amorphous SiO2 surface bearing 4.1 OH groups per nm², reaction O-H* + HfCpCl3 → O-HfCl3* + CpH (HfCpCl3 = trichloro(cyclopentadienyl)hafnium) at a full inhibitor layer of (dimethylamino)trimethylsilane (bound by SiMe3(NMe2) + H* → SiC3H9* + C2H7N; 2.8 per nm²), less one molecule per cell,, surface cell area 1.45 nm²; r2SCAN+rVV10 (remark: one patch of a glass that a learned potential made; the slab has a lower form); QTAIM charge of the reacting O atom at the transition state -1.47 e; QTAIM charge of the reacting H atom at the transition state 0.49 e; QTAIM charge of the reacting Hf atom at the transition state 2.46 e; QTAIM charge of the reacting C atom at the transition state -0.19 e
amorphous HfO2 surface bearing 6.7 OH groups per nm², reaction [C4H10O3P]* + Ru(tmm)(CO)3 → [C4H10O3P]Ru(tmm)(CO)2* + CO (Ru(tmm)(CO)3 = tricarbonyl(trimethylenemethane)ruthenium) at a full inhibitor layer of butylphosphonic acid (bound by BuPO3H2 + OH* → PC4H10O3* + H2O; 3.3 per nm²), less one molecule per cell,, surface cell area 1.19 nm²; r2SCAN+rVV10 (remark: an unconfirmed saddle; one patch of a glass that a learned potential made); QTAIM charge of the reacting O atom at the transition state -1.51 e; QTAIM charge of the reacting Ru atom at the transition state 0.90 e; QTAIM charge of the reacting C atom at the transition state 1.13 e
amorphous Al2O3 surface bearing 7.2 OH groups per nm², reaction [C5H7O2]* + Mo(cht)(CO)3 → [C5H7O2]Mo(cht)(CO)2* + CO (Mo(cht)(CO)3 = tricarbonyl(cycloheptatriene)molybdenum) at a full inhibitor layer of acetylacetone (enol) (bound by Hacac + OH* → C5H7O2* + H2O; 3.6 per nm²), less one molecule per cell,, surface cell area 1.11 nm²; r2SCAN+rVV10 (remark: one patch of a glass that a learned potential made; the slab has a lower form); QTAIM charge of the reacting O atom at the transition state -1.23 e; QTAIM charge of the reacting Mo atom at the transition state 1.44 e; QTAIM charge of the reacting C atom at the transition state 1.08 e
amorphous TiO2 surface bearing 4.1 OH groups per nm², reaction HfCpCl3 → Hf(C5H5)Cl2* + Cl* (HfCpCl3 = trichloro(cyclopentadienyl)hafnium), surface cell area 1.46 nm²; r2SCAN+rVV10 (remark: one patch of a glass that a learned potential made; the saddle may be that of another motion); QTAIM charge of the reacting O atom at the transition state -1.22 e; QTAIM charge of the reacting Ti atom at the transition state 2.33 e; QTAIM charge of the reacting Hf atom at the transition state 2.46 e; QTAIM charge of the reacting Cl atom at the transition state -0.66 e
Cu2O(100) with a bridging OH density of 5.6 nm⁻², as a model of the native oxide on Cu, reaction O-[C3H9Si]* + HfCl4 → O-HfCl3* + [C3H9Si]Cl at a full inhibitor layer of (dimethylamino)trimethylsilane (bound by SiMe3(NMe2) + H* → SiC3H9* + C2H7N; 2.8 per nm²), less one molecule per cell,, surface cell area 1.43 nm²; r2SCAN+rVV10; QTAIM charge of the reacting O atom at the transition state -1.32 e; QTAIM charge of the reacting Si atom at the transition state 2.96 e; QTAIM charge of the reacting Hf atom at the transition state 2.52 e; QTAIM charge of the reacting Cl atom at the transition state -0.72 e